formula  symmetry  functional  cell parameter a [Å]  unit-cell edge length c [Å]  calculated density [g cm⁻³]  mean nearest-neighbor separation [Å]  shortest center-to-vertex distance in the Pt coordination polyhedron [Å]  d_max from Pt to its first coordination shell [Å]
AgPt7  R-3m  r²SCAN  2.778  55.73  19.71  2.778  2.778  2.872